## ZrMoIr2Si2(100) slab [Pmn21], 5.7 Å thick layer
r²SCAN results
WF: 4.53 eV

## CsCl-type ScRu(110) slab, 18.2 Å thick layer
optB86b-vdW results
WF: 4.29 eV

## hcp Al(10-10) slab, 9.9 Å thick layer
GGA-PBE results
WF: 4.08 eV
measured: Al (Fm-3m): work function 4.2 eV (approximate)

## Mn2B [I4/mcm], (101) surface, 4.8 Å film
r²SCAN results
remark: doubtful
WF: 4.60 eV

## FeSi-type RuSi [P213], (001) surface, 4.7 Å film
GGA-PBE results
WF: 4.63 eV

## CoCuAl2 [Pmn21], (100) surface, 8.2 Å film
GGA-PBEsol results
WF: 4.66 eV

## VAlO3 [R-3], (0001) surface, 4.5 Å film
GGA-PBEsol results
WF: 3.43 eV

## Ru2Rh(001) slab [C2/m], 18.4 Å thick layer
optB88-vdW results
WF: 5.30 eV